Compound & Space group & Method & Bulk modulus [GPa] \\
\hline
La3ScO6 & Cmc21 & DFT (r2SCAN) & 117 \\
CaTiAs2 & R-3m & DFT (r2SCAN) & 78 \\
MgMn2Te4 & Fd-3m & r2SCAN+rVV10 & 48 \\
Ca8Cu3In4N5 & No. 71 & DFT (r2SCAN) & 65 \\
PrAu2Si2 & No. 139 & DFT (r2SCAN) & 121 \\
LaYPd4In2 & No. 187 & DFT (r2SCAN) & 98 \\
InS & No. 160 & r2SCAN+rVV10 & 31 \\
NiVO4 & C2/m & r2SCAN+U & 130 \\